Simulation summary

Compound & Symmetry & System & Theory & Remark & Result \\
\hline
rhombohedral Rb$_{4}$ZnPAs & R3m & - & revPBE+D3(BJ) & - & hole mass (harmonic mean over directions) 2.002 m_e \\
monoclinic GeSi$_{3}$O$_{8}$ & C2/m & uniaxial [001] strain of +2%, laterally clamped & LDA & - & hole mass (harmonic mean over directions) 1.265 m_e; energy relative to the unstrained cell 3.760 meV/atom; uniaxial stress, positive in tension 8.014 GPa \\
trigonal Ga$_{4}$Te$_{2}$SeS & P3m1 & - & PBE+D3(BJ) & - & hole mass (harmonic mean over directions) 0.218 m_e \\
trigonal GaAl$_{2}$BN$_{4}$ & P3m1 & - & PBE & - & hole mass (harmonic mean over directions) 0.754 m_e; shear modulus (Hill average) 73.69 GPa; Young's modulus (Hill average) 197.6 GPa; elastic constant C11 292.6 GPa; elastic constant C12 208.2 GPa \\
ZrSiC2 & P63mc & -0.75% biaxial strain in the (0001) plane & PBE & - & hole mass (harmonic mean over directions) 0.699 m_e; energy relative to the unstrained cell 1.547 meV/atom; mean in-plane stress, positive in tension -2.413 GPa \\
orthorhombic InAl$_{3}$Sb$_{4}$ & Amm2 & uniaxial [001] strain of +2%, laterally clamped & PBE & - & hole mass (harmonic mean over directions) 0.090 m_e; energy relative to the unstrained cell 2.703 meV/atom; uniaxial stress, positive in tension 1.372 GPa \\
cubic lead hafnate & - & - & MS2 & - & hole mass (harmonic mean over directions) 0.458 m_e \\
rhombohedral CdMn$_{2}$ZnTe$_{4}$ & R3m & uniaxial strain ∥ [11$\bar{2}$0]: +1.6% & PBE & doubtful: the gap is so narrow that the bands may be inverted & hole mass (harmonic mean over directions) 0.168 m_e \\